compound & case & method & remark & result \\
\hline
gas-phase electron-impact dissociative ionization HSCH$_{2}$CH$_{2}$SH + e⁻ → SH⁺ + CH$_{2}$CH$_{2}$SH + 2e⁻ & parent molecule: 1,2-ethanedithiol & PBE0-D3(BJ)//ωB97X-D3(BJ) & not checked against measurements & thermochemical threshold energy at 0 K 13.42 eV \\
HCHO(ads) → CH$_{2}$(ads) + O(ads) on Al-terminated θ-phase CuAl$_{2}$(001) & - & harmonic transition-state theory on r2SCAN+rVV10//rev-vdW-DF2 & the same calculation in rev-vdW-DF2 missed its lab check on barriers & log10 of the forward rate constant in s⁻¹ (200 °C) 6.2; log10 of the forward rate constant in s⁻¹ (300 °C) 7.6; log10 of the forward rate constant in s⁻¹ (400 °C) 8.5; log10 of the backward rate constant in s⁻¹ (300 °C, per site at unit coverages) -9.2; log10 of the reaction probability per collision from the gas (300 °C) 0.0 \\
SiGe (F-43m) with Ga on 3.7% of the Si sites (8.7×10²⁰ cm⁻³) & ordered alloy, periodic array of neutral dopants, at the undoped r2SCAN lattice, no spin-orbit coupling & LAK on r2SCAN geometries & not checked against measurements & Fermi level below the valence band edge (undoped host with as many holes in rigid bands) 0.321 eV; density of states at the Fermi level (undoped host with as many holes in rigid bands) 4.4e+21 per eV per cm³ \\
tetragonal (P42/nmc) ZrO$_{2}$:La with La at a cation-site fraction of 6.25% and compensating V_O at an O-site fraction of 1.56% & zero external stress, random alloy modelled by one Zr$_{30}$La$_{2}$O$_{63}$ SQS & DFT-r2SCAN & not checked against measurements & calculated band gap (counting any defect levels) 4.4 eV \\
Ru(0001) slab with an ordered (2×2) overlayer of O adatoms in threefold hcp positions (¼ monolayer) & Cl atom (in Cl2Si; bonded to Si, and to Ru of the surface) of reacted SiCl4 (split into Cl2Si (on O and Ru) and 2 × Cl (on Ru)), θ = 0.99 nm⁻² & PBEsol ΔSCF on r2SCAN+rVV10 geometries & its lab check passed, but had no case like this; other products may be lower & core-level Cl 2p3/2 binding energy (from the Fermi level, calibrated to one measured line) 198.83 eV \\
a free-standing (011) film of 8 cation layers cut from polar orthorhombic (Pca21) HfO2 & polar axis c, at -1.5% biaxial strain, bare, faces named by its polarization as cut & LDA on r2SCAN+rVV10 geometries & not checked against measurements; the film left that phase as it relaxed, and what it became depends on the search & excess energy per surface area (mean of both faces, relative to the equally strained crystal) 1.578 J/m²; energy relative to the bulk monoclinic (P21/c) phase without strain 492.0 meV per cation; vacuum level at the polarization's positive face minus that at its negative face 0.00 eV \\
RuAl(110) + 12.0 H/nm² (adsorbed on the bare surface) & reaction H(g) → H(surface), cell area 1.00 nm² & r2SCAN+rVV10 & this method missed its lab check; r2SCAN+rVV10's magnetism here may be an artefact & mean reaction energy (from zero up to this coverage) -3.05 eV \\
gas-phase dissociation AlHMeCl → AlMeCl + H & - & ωB97M-V//ωB97X-D3(BJ) & not checked against measurements & bond dissociation energy at 0 K 3.63 eV \\